Ni$_2$ZrSi$_2$(100) surface [I4/mmm], 11.2 Å film by r²SCAN -> electron work function 4.64 eV
Al$_3$SrSi [I4mm], neutral missing Si atom, 45-atom cell, from the pure elements by r²SCAN -> formation energy E$_f$ 1.02 eV
Pd$_3$NiZrHf$_2$As$_4$ [Cm] by HSE -> average distance from Ni to its 7 nearest neighbors 2.495 Å, average distance from Pd to its 7 nearest neighbors 2.617 Å
Al$_4$Mg$_2$Sr$_3$(110) surface [C2/m], 8.8 Å film by GGA-PBEsol -> electron work function 3.06 eV
Cd$_5$MgS$_6$ [P3m1], Te-on-S substitution (site 2 of 6), 1 in 18 by r²SCAN -> energy of substitution 0.81 eV
Y$_2$NBi(100) surface [P4/nmm], 6.8 Å film by GGA-PBEsol -> surface energy 1.18 J/m^2
Pt$_6$ScY$_5$ [C2/m], neutral missing Pt atom (next to 6 Pt, 1 Sc and 7 Y), 24-atom cell by GGA-PBEsol -> D(E) averaged from about 0.4 eV below to about 0.4 eV above E$_F$ 0.607 states/eV per atom
NbTa$_2$(10$\bar{1}$0) surface [P$\bar{3}$m1], 16.1 Å film by r²SCAN -> theoretical E$_g$ 0.00 eV